Computed values

rhombohedral CuZr₂N in R-3m | PET-OMat-S (machine-learned potential) | ΔEf -0.90 eV atom⁻¹
orthorhombic Ba₂CoO₃ in Immm | BEEF-vdW | ΔEf -2.11 eV atom⁻¹